DFT results

GGA-PBEsol run on ThBe₂Ge₂ [I4/mmm, no. 139] finished: ΔEf = -0.36 eV per atom
r2SCAN+rVV10 run on PrBr3 [P63/m] finished: ΔEf = -2.19 eV per atom; vs measured: formation enthalpy = -225 kcal/mol (298 K)